According to r2SCAN shifted to the HSE06 gap, KNaZnO2 (space group C2/c) has an absorption threshold for vertical transitions at α = 1 μm⁻¹ of 3.47 eV, a theoretical onset–gap separation (E_onset − E_gap) of 0.02 eV, an absorption threshold for vertical transitions at α = 10 μm⁻¹ of 4.31 eV, an α at 589 nm (direct transitions only) of 0.00 per μm and an ideal solar cell efficiency for a 0.5 μm thick absorber with direct absorption only of 1.4 %.